DFT results

optB88-vdW//PBE0-D3(BJ) predicts that the gas-phase reaction Ru(Me-amd)2(CO)2 → Ru(Me-amd)2(CO) + CO (Me-amd: N,N'-dimethylacetamidinate) (remark: the same calculation in ωB97M-V missed its lab check) has a ΔH_298K of reaction of 200.6 kJ mol⁻¹.

PBE0-D3(BJ) predicts that the gas-phase reaction SiCl3OCH(CH2N(CH3)2)(CH3) → SiCl3OCH(CH2NCH3)(CH3) + CH3 (remark: not checked against measurements) has a ΔH_298K of reaction of 301.7 kJ mol⁻¹ and a reaction entropy at 298 K and 1 bar of 169 J/(mol K).

CCSD(T)//PBE0-D3(BJ) predicts that the gas-phase reaction Rh(acac)(cod) + NH3 → Rh(NH2)(cod) + Hacac (acac: acetylacetonato, cod: 1,5-cyclooctadiene) (remark: not checked against measurements) has a ΔH_298K for the reaction of 184.2 kJ mol⁻¹.

r²SCAN-D4//ωB97X-D3(BJ) predicts that the gas-phase oxidative addition of SiH2Cl2 to CuCl to form CuH(SiHCl2)Cl (remark: the same calculation in ωB97M-V missed its lab check on transition metals' reaction enthalpies; a species has a lower, rearranged form; the path may end in a higher isomer of the product; a species is a high-lying triplet, not what would really form) has a 298 K reaction enthalpy of 126.4 kJ mol⁻¹.

CCSD(T)//PBE0-D3(BJ) predicts that the gas-phase reaction Ru(CH2CHCH2)2(cod) → Ru(cyclo[CH2CH2CHCHCH2CHCHCH])(CH2CHCH2) + CH3CHCH2 (cod: 1,5-cyclooctadiene) (remark: not checked against measurements) has a ΔH_298K of reaction of 134.4 kJ mol⁻¹.

ωB97M-V//PBE0-D3(BJ) gives the gas-phase reaction HMe-amd → CH3NCCH2 + CH3NH2 (HMe-amd: N,N'-dimethylacetamidine) (remark: not checked against measurements) a ΔH_298K of reaction of 149.1 kJ mol⁻¹.

ωB97M-V//PBE0-D3(BJ) predicts that the gas-phase reaction AsH2(NHMe) → AsH + MeNH2 (remark: not checked against measurements) has a ΔH_298K for the reaction of 121.9 kJ mol⁻¹, a Gibbs free energy of reaction at 298 K and 1 bar of 79 kJ mol⁻¹, a Gibbs free energy of reaction at 500 K and 1 bar of 50 kJ mol⁻¹ and a Gibbs free energy of reaction at 700 K and 1 bar of 21 kJ mol⁻¹.

r²SCAN-D4//ωB97X-D3(BJ) predicts that the gas-phase ligand exchange MoF6 + AlCl3 → MoClF5 + AlCl2F (remark: not checked against measurements) has a 298 K reaction enthalpy of 4.2 kJ mol⁻¹.

PBE0-D3(BJ)//ωB97X-D3(BJ) gives the gas-phase ligand exchange Mo(CH2CHCH2)Cp(CO)2 + SiH2Cl2 → MoCpCl(CO)2 + SiH2ClCH2CHCH2 (remark: not checked against measurements) a 298 K reaction enthalpy of 109.7 kJ mol⁻¹.

optB88-vdW//PBE0-D3(BJ) predicts that the gas-phase reaction Al(C2H5)2I → Al(C2H5)I + C2H5 (remark: not checked against measurements) has a ΔH_298K of reaction of 290.9 kJ mol⁻¹.

rev-vdW-DF2//PBE0-D3(BJ) gives the gas-phase reaction CH3N(CH3)CH2CHCH2 → HN(CH3)2 + CH2CCH2 (remark: not checked against measurements) a ΔH_298K of reaction of 109.0 kJ mol⁻¹.

ωB97M(2)//PBE0-D3(BJ) gives the gas-phase reaction SiF3(NMe2) → SiHF3 + MeN=CH2 (remark: not checked against measurements) a ΔH_298K for the reaction of 167.7 kJ mol⁻¹.

PBE0-D3(BJ) gives the gas-phase reaction MoO2(NMe2)2 → MoO2H(NMe2) + MeN=CH2 (remark: not checked against measurements) a ΔH_298K for the reaction of 181.4 kJ mol⁻¹ and a reaction entropy at 298 K and 1 bar of 175 J/(mol K).

CCSD(T)//PBE0-D3(BJ) predicts that the gas-phase reaction Al(EtCp)Cl2 → Al(cyclo[C(CH2)CHCHCHCH])Cl2 + CH3 (remark: not checked against measurements) has a ΔH_298K of reaction of 332.9 kJ mol⁻¹.

ωB97M-V//PBE0-D3(BJ) gives the gas-phase reaction AlMe2(StBu) → AlMe2(SH) + Me2C=CH2 (remark: not checked against measurements) a ΔH_298K for the reaction of 62.9 kJ mol⁻¹, a Gibbs free energy of reaction at 298 K and 1 bar of 8 kJ mol⁻¹, a Gibbs free energy of reaction at 500 K and 1 bar of -31 kJ mol⁻¹ and a Gibbs free energy of reaction at 700 K and 1 bar of -69 kJ mol⁻¹.

PBE0-D3(BJ)//ωB97X-D3(BJ) gives the gas-phase protolysis Ta((CH3)3CN)(N(CH3)2)3 + HCl → Ta((CH3)3CN)(N(CH3)2)2Cl + HN(CH3)2 (remark: the same calculation in ωB97M-V missed its lab check on transition metals' reaction enthalpies) a 298 K reaction enthalpy of -94.9 kJ mol⁻¹.

ωB97M(2)//PBE0-D3(BJ) gives the gas-phase reaction AlH2(EtCp) → AlH(EtCp) + H (remark: not checked against measurements) a ΔH_298K of reaction of 337.4 kJ mol⁻¹.

PW6B95-D3(BJ)//ωB97X-D3(BJ) gives the gas-phase reaction MoCl5 + Si(OH)(OSiH3)3 → Mo(OSi(OSiH3)3)Cl4 + HCl (second reactant: a molecular model of a lone silanol; surface modeled: silica) (remark: not checked against measurements) a 298 K reaction enthalpy of -51.0 kJ mol⁻¹.

PBE0-D3(BJ)//ωB97X-D3(BJ) gives the gas-phase oxidative addition Pt(CH3)2(cod) + H2O → PtH(CH3)2(cod)(OH) (cod: 1,5-cyclooctadiene) (remark: the same calculation in ωB97M-V missed its lab check on transition metals' reaction enthalpies; the path may end in a higher isomer of the product) a 298 K reaction enthalpy of 107.5 kJ mol⁻¹.

PBE0-D3(BJ)//ωB97X-D3(BJ) gives the gas-phase oxidative addition of SiH4 to Pt(CH3)2 to form PtH(SiH3)(CH3)2 (remark: the same calculation in ωB97M-V missed its lab check on transition metals' reaction enthalpies; a species has a lower, rearranged form; the bond is only partly broken in the product) a 298 K reaction enthalpy of -94.1 kJ mol⁻¹.

r²SCAN-D4//PBE0-D3(BJ) gives the gas-phase reaction Sn(dmamp)2 + H2O → Sn(OH)(dmamp) + Hdmamp (dmamp: 1-dimethylamino-2-methyl-2-propoxo) (remark: not checked against measurements) a ΔH_298K for the reaction of 33.0 kJ mol⁻¹.

r²SCAN-D4//ωB97X-D3(BJ) gives the gas-phase reaction Ru(cyclo[CHCHCHCHN])(EtCp) + C6H5OH → Ru(OC6H5)(EtCp) + cyclo[CHCHCHCHNH] (second reactant: a molecular model of a phenolic hydroxyl; surface modeled: an oxidised carbon mask, or a resist) (remark: not checked against measurements; the new group bends back onto the metal, which a surface may not allow) a 298 K reaction enthalpy of 107.9 kJ mol⁻¹.

r²SCAN+rVV10//PBE0-D3(BJ) gives the gas-phase reaction AlH2F → AlH2 + F (remark: not checked against measurements) a ΔH_298K of reaction of 652.8 kJ mol⁻¹.

r²SCAN-D4//ωB97X-D3(BJ) predicts that the gas-phase reaction HfCpCl3 + SiH(OSiH3)3 → Hf(Si(OSiH3)3)CpCl2 + HCl (second reactant: a molecular model of a hydride; surface modeled: silica) (remark: not checked against measurements) has a 298 K reaction enthalpy of 198.3 kJ mol⁻¹.

RPBE//PBE0-D3(BJ) predicts that the gas-phase reaction MoO2(acac)2 → MoO(acac)2 + O (acac: acetylacetonate) (remark: not checked against measurements; a ground state's spin is unsure) has a ΔH_298K of reaction of 561.3 kJ mol⁻¹.

r²SCAN-D4//ωB97X-D3(BJ) predicts that the gas-phase reaction Si(CH3)3(N(CH3)2) + SiF(OH)(OSiH3)2 → Si(CH3)3(OSiF(OSiH3)2) + HN(CH3)2 (second reactant: a molecular model of a silanol beside a fluoride; surface modeled: silica) (remark: not checked against measurements) has a 298 K reaction enthalpy of -76.7 kJ mol⁻¹.

ωB97M(2)//PBE0-D3(BJ) predicts that the gas-phase reaction Zn(C2H5)Br → ZnHBr + C2H4 (remark: not checked against measurements) has a ΔH_298K of reaction of 110.0 kJ mol⁻¹.

r²SCAN-D4//ωB97X-D3(BJ) predicts that the vapor-phase ligand metathesis of PtF6 with Al(CH3)3 giving Pt(CH3)F5 and Al(CH3)2F (remark: not checked against measurements; a species has a lower, rearranged form; strong spin-orbit coupling is left out; a species is a high-lying triplet, not what would really form) has a 298 K reaction enthalpy of -273.4 kJ mol⁻¹.

r²SCAN-D4//PBE0-D3(BJ) gives the gas-phase reaction TaBr5 + HF → TaFBr4 + HBr a ΔH_298K for the reaction of -38.4 kJ mol⁻¹.

PBE0-D3(BJ) gives the gas-phase reaction WO2HBr → WO2 + HBr (remark: not checked against measurements) a ΔH_298K for the reaction of 377.4 kJ mol⁻¹ and a reaction entropy at 298 K and 1 bar of 139 J/(mol K).

r²SCAN-D4//PBE0-D3(BJ) gives the gas-phase reaction Ru(cymene)(tmm) → Ru(cymene) + tmm (cymene: p-cymene, tmm: trimethylenemethane) (remark: not checked against measurements; a species has a lower, rearranged form) a ΔH_298K of reaction of 475.3 kJ mol⁻¹.

ωB97M-V//ωB97X-D3(BJ) gives the gas-phase reaction MoO2Br2 + Si(O)(OSiH3)2 → MoO2(OSiBr(OSiH3)2)Br (second reactant: a molecular model of a silanone, which is an Si=O; surface modeled: silica) (remark: not checked against measurements) a 298 K reaction enthalpy of -271.7 kJ mol⁻¹, a reaction Gibbs free energy (T = 100 °C, p = 1 bar) of -203.8 kJ mol⁻¹, a reaction Gibbs free energy (T = 200 °C, p = 1 bar) of -184.7 kJ mol⁻¹, a reaction Gibbs free energy (T = 300 °C, p = 1 bar) of -165.6 kJ mol⁻¹ and a reaction Gibbs free energy (T = 400 °C, p = 1 bar) of -146.7 kJ mol⁻¹.